Simulation summary

Compound & Symmetry & Case & Theory & Remark & Result \\
\hline
AgCu2Sn4 & R-3m & - & PET-OMat-S (machine-learned potential) & - & G_Hill 17.83 GPa; Hill Young's modulus E_H 48.67 GPa; elastic modulus C11 83.31 GPa; elastic modulus C12 54.27 GPa; elastic modulus C13 45.09 GPa; elastic modulus C33 85.26 GPa \\
ordered SrMgSi0.5Sn0.5 & P2_1/m & - & DFT (PBEsol) & - & ΔH_f -0.51 eV/atom \\
Ti4FeCu3 & P4/mmm & - & SevenNet-0 (machine-learned potential) & doubtful: it relaxed to a cell whose proportions differ from the given one's by over 8% & bulk modulus 113 GPa \\
CdPd7 & Fm-3m & ε_biax = +2.4% in the (110) plane, all other strains zero & DFT (PBEsol) & - & theoretical band gap E_g 0.00 eV \\
CdCsSbP2 & C2/m & - & DFT (PBEsol) & - & ΔH_f -0.15 eV/atom \\
TaNbCo4 & P63mc & - & HSE06 hybrid DFT & - & theoretical band gap E_g 0.00 eV \\
W2V5 & R-3m & - & r2SCAN meta-GGA & - & ρ_calc 10.56 g/cm3; average nearest-neighbor distance 2.555 Å; a 4.320 Å; c 18.16 Å; avg. 1NN shell distance (V site) 2.754 Å \\
Sr4Ba2N3H3 & C2/m & - & r2SCAN meta-GGA & doubtful & directional harmonic mean hole mass ⟨1/m_h*⟩⁻¹ 1.903 m₀ \\
Co2LaP & Cmmm & NM calculation & GAM & doubtful: it includes the strain energy of another functional's geometry & total energy with respect to the ferromagnetically initialised solution 7.86 meV per Co atom \\
In2CaTe4 & I422 & -4.5% (001) biaxial strain & r2SCAN meta-GGA & - & directional harmonic mean hole mass ⟨1/m_h*⟩⁻¹ 0.423 m₀; ΔE vs. the undeformed cell 26.95 meV/atom; half-trace of the in-plane stress tensor (compression negative) -3.018 GPa \\
Bi2Te3O10 & C2/c & -0.75% (001) biaxial strain & DFT (PBEsol) & - & volume per atom 15.7 A^3/atom \\
K4Na2AsBi & P-6m2 & - & sX-LDA & - & theoretical band gap E_g 0.15 eV \\
Mn6Ga2C & Fm-3m & - & PBEsol+SOC & - & theoretical band gap E_g 0.00 eV \\
FeNaCs2F6 & Fm-3m & - & DFT (PBEsol) & - & magnetic moment 0.50 Bohr magnetons per atom \\
Al5Cu3NiCo & P4mm & - & MACE-MPA-0 (machine-learned potential) & - & elastic modulus C44 88.64 GPa; Hill-averaged Poisson ratio 0.336; isotropic aggregate V_P 6.077 km s⁻¹; shear sound speed (polycrystalline) 3.024 km s⁻¹; Debye characteristic temperature from elastic data 435.1 K \\
PbGe3O8 & C2/m & - & DFT (PBEsol) & - & bulk modulus 197 GPa \\